Calculated properties

cubic TaC, tantalum-site manganese by r2SCAN (remark: not checked against measurements) -> isotropic principal value of the elastic dipole (positive if it expands the crystal) -2.0 eV
B2 NiAl [Pm-3m], Ga on Al's site by r2SCAN (remark: not checked against measurements) -> isotropic principal value of the elastic dipole (positive if it expands the crystal) 0.3 eV